DFT results

Calculations on Sr3Mg2In4 in C2/m with DFT-r2SCAN yield a real permittivity ε′ at 633 nm of -4.2 and an imaginary part of the dielectric constant at a wavelength of 633 nm of 19.

With r2SCAN+rVV10, we obtain for Nb3TeAt7 in P3m1 a Vzz at the Nb nucleus of -9.21 ×10²¹ V/m², a Nb-site field-gradient asymmetry parameter of 0.01, a magnitude of the Nb quadrupole coupling constant of 71.3 MHz, a max. NQR freq. (Nb) of 11.9 MHz, a Vzz at the Te nucleus of -4.16 ×10²¹ V/m² and a Te-site field-gradient asymmetry parameter of 0.00.